DFT results

orthorhombic CeSe₃Yb in No. 63
functional: BEEF-vdW
density of states within about 0.2 eV of the Fermi level: 2.273 states/eV per atom

trigonal LaN₂V in No. 152, (101̄0) facet, slab thickness = 11.2 Å
functional: LDA
density of states within about 0.2 eV of the Fermi level: 0.888 states/eV per atom
largest spin moment on one atom: 0.000 μB

rhombohedral C₃Hf₄ in No. 166, (101̄1) facet, slab thickness = 11.3 Å
functional: r2SCAN
density of states within about 0.2 eV of the Fermi level: 0.612 states/eV per atom

IrNiO4, (010) film, about 12 Å thick ({110} on the underlying tetragonal axes), with C for the outermost O
functional: PBEsol
density of states within about 0.2 eV of the Fermi level: 0.657 states/eV per atom
spin polarisation near the Fermi level: 8.82 %
largest spin moment on one atom: 0.449 μB

monoclinic CuGaV₂ in No. 11, (010) facet, slab thickness = 7.8 Å
functional: r2SCAN+rVV10
density of states within about 0.2 eV of the Fermi level: 0.684 states/eV per atom

TiFe2Rh in F-43m, (110) surface, 8.3 Å film
functional: vdW-DF
remark: doubtful
density of states within about 0.2 eV of the Fermi level: 0.742 states/eV per atom
spin polarisation near the Fermi level: -40.10 %
largest spin moment on one atom: 2.819 μB

hexagonal Al₃CoLa₃Sn₂ in No. 189, (101̄0) facet, slab thickness = 19.2 Å
functional: vdW-DF-C09
density of states within about 0.2 eV of the Fermi level: 0.610 states/eV per atom

Ta8Pd in I4/mmm
functional: HISS
density of states within about 0.2 eV of the Fermi level: 0.578 states/eV per atom

tetragonal CaGeIr₂Si in No. 129, (100) facet, slab thickness = 8.3 Å
functional: HSE06
density of states within about 0.2 eV of the Fermi level: 0.262 states/eV per atom

trigonal AlLa₂Pd₆ in No. 164
functional: PBEsol
density of states within about 0.2 eV of the Fermi level: 0.270 states/eV per atom
shear modulus (Hill average): 42.36 GPa
Young's modulus (Hill average): 114.0 GPa
elastic constant C11: 205.1 GPa
elastic constant C12: 89.45 GPa
elastic constant C13: 90.31 GPa

Au₂MnZn, (110)-oriented slab, thickness ~9 Å, Pd replacing the outermost Au atoms
functional: HSE06
density of states within about 0.2 eV of the Fermi level: 0.337 states/eV per atom
spin polarisation near the Fermi level: -15.35 %
largest spin moment on one atom: 4.576 μB

tetragonal Ga₅PtRh₄ in No. 123, (110) facet, slab thickness = 4.1 Å
functional: HSE06
remark: doubtful
density of states within about 0.2 eV of the Fermi level: 0.281 states/eV per atom